Task: estimate the DFT-PBEsol result for La3RhC4 (P-1).
Answer: density of states within about 0.4 eV of the Fermi energy 0.340 states/eV per atom

Q: What does PBEsol+DMFT give for the (001) Ba2CuO4 surface (I4/mmm) (6.4 Å thick layer)?
A: The largest long-lived d-shell local moment in the paramagnetic state is 0.059 μB, the instantaneous d-shell moment (maximum over sites) is 0.886 μB and the ratio of the quasiparticle effective mass to the band mass is 1.072.